DFT results

| formula | case | theory | remark | result |
|---|---|---|---|---|
| amorphous HfO2 surface bearing 6.7 OH groups per nm² | reaction O-H* + Hf(NMe2)4 → O-Hf(NMe2)3* + HNMe2 (Hf(NMe2)4 = tetrakis(dimethylamido)hafnium) at a full inhibitor layer of trimethoxy(phenyl)silane (bound by SiPh(OMe)3 + H* → SiC8H11O2* + CH4O; 2.5 per nm²), less one molecule per cell,, surface cell area 1.19 nm² | ωB97M-V//r2SCAN+rVV10 | not checked against measurements; a higher saddle may lie on the way; a surface atom is drawn up, over an unknown barrier; an unconfirmed saddle; one patch of a glass that a learned potential made; the reference layer relaxed to a lower form | saddle-point energy relative to the isolated reactants -0.09 eV; activation barrier from the adsorbed state 1.02 eV; change in transition-state energy on inhibition, inhibited minus uninhibited, most favourable site on each surface 2.04 eV |
| AlN(0001) surface terminated by NH2 on three quarters of the top Al and by NH3 on the remaining quarter | reaction MoCl5 → MoCl4(NH)* + Cl* (in which its Mo-Cl bond parts, with what it took from the surface in brackets), surface cell area 1.00 nm² | r2SCAN+rVV10 | this method missed its lab check on barriers; other bonds change too; the polar slab has an unscreened field | saddle-point energy relative to the isolated reactants 0.22 eV |